perovskite-phase BaZrO3 with La occupying 1 of the Ba sites and N occupying 1 of the O sites in 8 formula units, lowest arrangement found, stress-free, space group C2 | r2SCAN+rVV10 (remark: not checked against measurements) | effective coordination number of La 8.7 | largest La displacement magnitude u_max from ideal positions 0.19 Å | average length of the bonds to zirconium 2.105 Å | minimum Zr bond distance d_min 2.069 Å | effective coordination number of Zr 6 | largest Zr displacement magnitude u_max from ideal positions 0.05 Å
a-In-Zn-O (cation ratio In:Zn = 2:1), O atom (bonded to 3 In and 1 Zn; 2.84 Å from the defect) at interstitial H (charge -1; as H on metal; nearest metals Zn at 1.6 Å, Zn at 1.8 Å, Zn at 2.9 Å, In at 2.9 Å and In at 3.1 Å) | LAK on r2SCAN geometries (remark: such values missed their lab check; a learned potential made the glass; usually not the lowest form at this charge) | nuclear quadrupole coupling constant C_Q of ¹⁷O -3.08 MHz
Mo(110) (clean), band of the rock of CH3 bonded to three Mo (mixed with the torsion of CH3 bonded to three Mo; the lower in wavenumber of 2 such; one mode per cell) at the reacting site before the step Me* + H* → CH4 (earlier: CH4 dissociates at a bond to H), 1.1 nm² cell | r2SCAN+rVV10 (remark: such values missed their lab check in r2SCAN+rVV10) | harmonic frequency 451 1/cm | ω_harm (D in place of H) 326 1/cm
H_i in the interfacial region of GeO2 on Ge(001), 0.1 Å into the Ge from interface 2, bonded to 1 O at charge +1, bonded to 1 O at charge -1, Fermi level at the VBM of Ge, against H2 molecules | HISS (remark: one site in one model; the H stays a proton, with its electrons on the stack's own atoms; not checked against measurements) | formation energy (q = 0) 0.85 eV | formation energy (q = -1) 1.22 eV
ZnO (P63mc) with As on 2.78% of the Zn sites (1.2×10²¹ cm⁻³), periodic array of neutral dopants, at the undoped r2SCAN lattice, site symmetry m, no spin-orbit coupling | r2SCAN meta-GGA (remark: the same calculation in HSE06 missed its lab check; another form is close in energy, and other methods may prefer it) | optical effective mass along the c axis (undoped host, rigid bands, same electron concentration) 0.457 m₀ | Drude effective mass transverse to the c axis of the dopant-free host with the same number of electrons in rigid bands 0.477 m₀
shorted Hf0.5Zr0.5O2-based FeCAP (Pca21 phase, (111) orientation) with Rh(111) electrodes, 6 cation planes thick, ordered alloy, fcc Rh strained to fit the film, abrupt single-domain model, polarization counted from cubic fluorite, with 1/2 O removed and 1/2 N added for each outermost cation at its top interface, polarized toward the top interface | r2SCAN+rVV10 (remark: not checked against measurements) | film-center-to-bulk ratio of out-of-plane polarization 92 %
amorphous SiO2 with 4.1 OH per nm², reaction O-H* + O-Fe(iPr-amd)* → (O)2Fe* + HiPr-amd (later ligand exchange; following O-H* + Fe(iPr-amd)2 → O-Fe(iPr-amd)* + HiPr-amd; the grafted Fe is bonded to one O of the surface; iPr-amd = N,N'-diisopropylacetamidinato), 1.45 nm² cell | r2SCAN+rVV10 (remark: not checked against measurements; one patch of a glass that a learned potential made) | E_rxn to the isolated products, best site sampled 1.22 eV
diamond cubic Si [Fd-3m], In on Si's site next to Zn on Si's site, net spin 1 μB at charge 0 and 0 μB at charge -1 | r2SCAN meta-GGA (remark: depends on the cell's size; such values missed their lab check) | reorganisation energy λ for q = 0, starting at the q = -1 equilibrium geometry 0.02 eV | electron–phonon coupling strength (Huang–Rhys factor) in charge state 0, from the geometry of charge state -1 0.59 | effective phonon frequency ħΩ for charge state 0 in the 0/-1 configuration coordinate diagram 26 meV | reorganisation energy λ for q = -1, starting at the q = 0 equilibrium geometry 0.02 eV | electron–phonon coupling strength (Huang–Rhys factor) in charge state -1, from the geometry of charge state 0 0.65 | effective phonon frequency ħΩ for charge state -1 in the 0/-1 configuration coordinate diagram 28 meV
polar orthorhombic (Pca21) Hf0.5Zr0.5O2 with Ge on 6.25% of the cation sites and Ce on 6.25% of the cation sites, stress-free, one quasi-random Hf14Zr14Ge2Ce2O64 cell, lowest unconstrained path found for polarization reversal in 32 formula units | HSE06 on r2SCAN+rVV10 geometries (remark: not checked against measurements; the path passes a structure below both polar states; its saddle is one of uniform reversal) | ΔE_sw (switching barrier) 4.8 meV per formula unit
amorphous multicomponent oxide with In, Ga and Zn cations in a mole ratio of 3:2:1, Zn atom (bonded to 4 O at 1.94 to 2.02 Å), defect-free, quenched sample 7 | r2SCAN with semicore states (remark: such values missed their lab check; a learned potential made the glass) | ⁶⁷Zn NMR quadrupolar coupling parameter C_Q 14.5 MHz
AlN, layered hexagonal, buckling suppressed by constraint, cation-site dopants Mg (16.7%) and Zr (16.7%), clamped to the wurtzite phase's (0001) plane at -3% biaxial strain, one quasi-random Al32Mg8Zr8N48 cell | DFT-LDA (remark: not checked against measurements) | film energy relative to the wurtzite-type film 442.2 meV per formula unit
a-Ga-Zn-O (cation ratio Ga:Zn = 1:5), O atom (bonded to 2 Ga and 1 Zn; 2.56 Å from the defect) at an O vacancy (charge 0; the missing O was bonded to 1 Ga and 3 Zn; nearest metals Ga at 1.6 Å, Zn at 1.7 Å, Zn at 2.6 Å, Zn at 2.8 Å and Ga at 3.2 Å) | r2SCAN meta-GGA (remark: not checked against measurements; a learned potential made the glass; with the core hole its sign may differ) | O 1s BE shift (initial state only) vs. mean O BE of the defect-free film -0.15 eV | change in the atom's initial-state O 1s binding energy on introducing the defect -0.04 eV
hydroxylated monoclinic ZrO2(-111), with 2.3 terminal OH, 2.3 bridging OH and 2.3 H2O per nm², reaction O-H* + Hf(NEtMe)4 → O-Hf(NEtMe)3* + HNEtMe (first ligand exchange), 1.33 nm² cell | HSE06-D3(BJ)//r2SCAN+rVV10 (remark: r2SCAN+rVV10 missed its lab check on barriers; a higher saddle may lie on the way; the path ends above the lowest product, and the step's own rise may be far lower; the saddle covers only a later part of the step) | overall reaction barrier, maximum energy rise from any state to a subsequent state, including product desorption 0.45 eV
a-In-Ga-O (cation ratio In:Ga = 3:1), O atom (bonded to 1 In and 2 Ga; 2.91 Å from the defect) at an O vacancy with one H 2.3 Å away (charge -1; as H on metal; the missing O was bonded to 4 In; the metals nearest to the vacant site are Ga at 1.6 Å, In at 2.2 Å, In at 2.3 Å, In at 2.6 Å and In at 3.7 Å) | r2SCAN meta-GGA (remark: not checked against measurements; a learned potential made the glass; it may ionize in a larger cell; metals trap two of the electrons, and in HSE06 such forms are almost never as stable as charge +1; without the cell's charged background, about 0.2 eV higher per unit of positive charge; with the core hole its sign may differ) | O 1s BE shift (initial state only) vs. mean O BE of the defect-free film -0.33 eV | change in the atom's initial-state O 1s binding energy on introducing the defect -0.13 eV
decomposition of adsorbed CH2CH2C(O)CHCCCH to adsorbed CH2CH2CO and adsorbed CHCCCH on the Ir(100) surface | harmonic transition-state theory on RPBE//rev-vdW-DF2 (remark: close to its periodic image, so may depend on the cell's size; the barrier may be too low, as DFT didn't follow the whole path) | log10(k_1/s⁻¹), forward step, T = 200 °C 5.6 | log10(k_1/s⁻¹), forward step, T = 300 °C 6.9 | log10(k_1/s⁻¹), forward step, T = 400 °C 7.8 | 300 °C reverse rate constant per site at unit coverages, log10(k/s⁻¹) 0.2
HfO2 [Pca21], N on O's site next to Zr on Hf's site, charge 0, spin 1/2, on the O site with 3 Hf at a mean 2.10 Å, about C1 symmetry, nucleus: N with 2 Hf at 2.10 to 2.18 Å and 1 Zr at 2.19 Å, part of the defect and with the most spin | r2SCAN on HSE06 geometries (remark: the electron may be partly the host's own; in a test radical the isotropic part was over 25% off the all-electron value) | ¹⁴N Fermi contact hyperfine constant 42.8 MHz | ¹⁴N anisotropic hyperfine constant b (A∥ = a + 2b) 37.0 MHz
c-diindium trioxide, rhodium substitutional on indium, on the In site with 6 O neighbours at a mean 2.18 Å, net spin 1 μB at charge +1 and 0 μB at charge 0 | HISS (remark: such values missed their lab check) | reorganisation energy λ for q = +1, starting at the q = 0 equilibrium geometry 0.75 eV | electron–phonon coupling strength (Huang–Rhys factor) in charge state +1, from the geometry of charge state 0 13 | effective phonon frequency ħΩ for charge state +1 in the +1/0 configuration coordinate diagram 51 meV | reorganisation energy λ for q = 0, starting at the q = +1 equilibrium geometry 0.79 eV | electron–phonon coupling strength (Huang–Rhys factor) in charge state 0, from the geometry of charge state +1 15 | effective phonon frequency ħΩ for charge state 0 in the +1/0 configuration coordinate diagram 50 meV
silver adatom on iron (100) | transition-state theory on r2SCAN+rVV10 with RPBE's prefactor (remark: this method missed its lab check on barriers) | hop frequency per pathway in the easiest direction at 25 °C 19000 s⁻¹ | hop frequency per pathway in the easiest direction at 100 °C 760000 s⁻¹ | hop frequency per pathway in the easiest direction at 250 °C 5.1e+07 s⁻¹ | hop frequency per pathway in the easiest direction at 400 °C 5.2e+08 s⁻¹
C [Fd-3m], Sn on C's site next to interstitial H, net spin 1 μB at charge 0 and 0 μB at charge -1 | HSE06 hybrid DFT (remark: the pair isn't bound at some charges; such energies were too low in their lab check) | E_em^vert (e⁻ capture, initial q = 0) 1.18 eV | vertical photoionisation energy for electron release from charge state -1 1.82 eV | vertical luminescence energy for valence-band hole capture, initial defect charge -1 3.47 eV | vertical optical transition energy for hole ionization at q = 0 4.12 eV
a-In-Ga-O (cation ratio In:Ga = 1:5), Ga atom (bonded to 4 O at 1.82 to 1.91 Å), defect-free, quenched sample 5 | LAK on r2SCAN geometries (remark: such values missed their lab check; a learned potential made the glass) | nuclear quadrupole coupling constant C_Q of ⁷¹Ga 16.3 MHz
H3PO4-assisted aqueous-phase reaction GeH2(OH)-GeH3 + H2O (Ge–Ge cleavage, Ge cluster model), 3 further explicit waters, etchant at 1 mol/L, direct path with no adduct | PBE0-D3(BJ)/SMD//B3LYP-D4 (remark: this method missed its lab check; the change with temperature is unreliable; ωB97M-V's barriers for Ge and SiGe are far above those from measured etch rates) | lg(k/s⁻¹) per bond from Eyring theory at 80 °C and c(etchant) = 1 mol/L -10.8 | lg(k/s⁻¹) per bond from Eyring theory at 160 °C and c(etchant) = 1 mol/L -8.2
CCO(ads) on CHC-precovered Rh(111) with a CHC areal density of 3.0 × 10^14 cm⁻², 1.01 nm² cell | r2SCAN+rVV10//rev-vdW-DF2 (remark: the same calculation in rev-vdW-DF2 missed its lab check on clean surfaces; the slab's lower magnetic state isn't used) | reaction energy to form it from the gases CH4, H2O and H2 3.28 eV | change in adsorbate binding energy from the clean surface (positive = weakened, negative = strengthened) 0.15 eV
N(CH3)2/θ-CuAl2(101) (Al/Cu-terminated), 1.41 nm² cell | RPBE//rev-vdW-DF2 (remark: not checked against measurements) | mean energy of formation per adspecies at a surface density of 0.7 nm⁻², relative to CH4(g), NH3(g) and H2(g) 1.85 eV | mean energy of formation per adspecies at a surface density of 1.4 nm⁻², relative to CH4(g), NH3(g) and H2(g) 1.87 eV | mean energy of formation per adspecies at a surface density of 2.1 nm⁻², relative to CH4(g), NH3(g) and H2(g) 1.95 eV | mean energy of formation per adspecies at a surface density of 2.8 nm⁻², relative to CH4(g), NH3(g) and H2(g) 2.00 eV | mean energy of formation per adspecies at a surface density of 3.6 nm⁻², relative to CH4(g), NH3(g) and H2(g) 2.11 eV | mean energy of formation per adspecies at a surface density of 4.3 nm⁻², relative to CH4(g), NH3(g) and H2(g) 2.23 eV
Hf0.5Zr0.5O2 in the polar orthorhombic Pca2_1 structure with N substituted on 3.12% and F on 3.12% of the anion sites, stress-free, one quasi-random Hf16Zr16O60N2F2 cell | r2SCAN meta-GGA (remark: not checked against measurements) | mean optical dielectric constant 4.90
gas-phase dissociative ionization e⁻ + VEt3(OH) → VEt3⁺ (rearranged) + OH + 2 e⁻ | ωB97M-V//ωB97X-D3(BJ) (remark: not checked against measurements) | thermodynamic threshold energy at 0 K 10.61 eV
a-In-Ga-O (cation ratio In:Ga = 1:2), O atom (bonded to 1 In and 2 Ga; to 2 In and 1 Ga without the defect; 1.89 Å from the defect) at an O vacancy holding one H (charge +1; as H on metal; the missing O was bonded to 3 Ga; nearest metals Ga at 1.9 Å, Ga at 1.9 Å, Ga at 2.6 Å, In at 3.2 Å and Ga at 3.3 Å) | LAK on r2SCAN geometries (remark: such values missed their lab check; a learned potential made the glass) | nuclear quadrupole coupling constant C_Q of ¹⁷O 5.28 MHz
Ti2CN [I41/amd], Ni migration by the interstitial mechanism, an ordered alloy | RPBE on r2SCAN geometries (remark: not checked against measurements) | migration energy along [100] 1.21 eV | 3D migration barrier 1.40 eV | solution energy at the highest saddle point, relative to bulk Ni 6.31 eV
wurtzite AlN [P63mc], Zn on Al's site next to a vacancy of Al, charge -1, spin 3/2, about Cs symmetry, nucleus: Zn with 4 N at 1.97 to 2.03 Å, part of the defect, 1.97 Å from the atom with the most spin | HSE06 hybrid DFT | quadrupole coupling constant of ⁶⁷Zn -5.24 MHz | asymmetry parameter of the electric-field-gradient (EFG) tensor 0.04 | local spin population from Voronoi analysis 0.012 electrons | spin-up minus spin-down s occupation in the atom's PAW sphere -0.004 electrons | N_p↑ − N_p↓ in the atom's PAW sphere -0.004 electrons | d-orbital spin population in the atom's PAW sphere 0.022 electrons
magnesium monoxide (MgO), lithium substitutional on magnesium next to a vacancy on the oxygen sublattice, charge 0, spin 1/2, about C4v symmetry | r2SCAN on HSE06 geometries | total net spin on lithium atoms 0.07 electrons | total net spin on magnesium atoms 0.68 electrons | total net spin on oxygen atoms 0.25 electrons
Ru substituting for Si at the coincidence interface of C54 TiSi2(001) with Ti-terminated TiN(111), one solute atom per 1.38 nm², matched at 7:19 surface cells, rotated by 4.2°, TiN strained by -3.1% and -3.6%, with a the shortest axis and c the longest | r2SCAN meta-GGA (remark: not checked against measurements; an idealized interface, with no sites tried inside the TiN; may depend strongly on the coverage; the host has moments that may be an artifact; the interface was relaxed in a higher electronic state; the conductor would break within itself first) | E_seg^surf for solute left on TiN after separation (reference: substitutional site in bulk TiSi2, negative if bound) -0.53 eV
the aqueous cleavage of the Si-N bond of Si(OH)3-NHSiH3 (a cluster model of silicon nitride) by water, 2 further explicit waters, in pure water, an alternative to the lowest path found, associative path | PBE0-D3(BJ)/SMD//B3LYP-D4 (remark: this method missed its lab check; ωB97M-V's Si-N barriers are far below those from measured etch rates) | overall free-energy barrier ΔG‡ (25 °C, largest climb from the reactants or any earlier minimum) 96.1 kJ/mol
clean InP(111)A-(2×2) surface, reaction Si2H6(g) → SiH3* + SiH3* (dissociative adsorption; SiH3 goes to the In atom and SiH3 to the P atom) at two bonded surface atoms (bare In and bare P), 1.80 nm² cell | r2SCAN+rVV10 | Bader charge on the reacting In atom in the transition state 0.88 e | Bader charge on the reacting P atom in the transition state -0.94 e